{"formula": "BaSr2Mn2Si4O14", "sg": "C2", "xc": "r2SCAN+U", "stiffness matrix element C11 [GPa]": 182, "stiffness matrix element C12 [GPa]": 72.2, "stiffness matrix element C13 [GPa]": 62.2, "stiffness matrix element C22 [GPa]": 215, "stiffness matrix element C23 [GPa]": 61.8, "stiffness matrix element C33 [GPa]": 175}
{"formula": "sodium trifluoroberyllate", "sg": "C2/c", "xc": "r²SCAN", "average volume per atom [A^3/atom]": 11.1}